When a surface Cu atom (bonded to 9 Cu, and to F of the adsorbate; 0.1 Å above the adsorbate-free surface's top heavy atom; one of 3 alike) beside intact adsorbed GeF4 on bare Cu(111) surface (coverage 1.14 per nm²) is calculated with r2SCAN ΔSCF on r2SCAN+rVV10 geometries (remark: its lab check passed, but had no case like this; at best metastable, as a reacted form is lower), the Fermi-referenced Cu 2p3/2 XPS binding energy calibrated to a single measured peak is 932.32 eV, the Cu 2p3/2 binding energy shift relative to the substrate peak is -0.48 eV, the initial-state component of the Cu 2p3/2 binding energy shift with respect to the substrate line is -0.48 eV and the final-state contribution to the Cu 2p3/2 core-level shift relative to the substrate peak is 0.00 eV.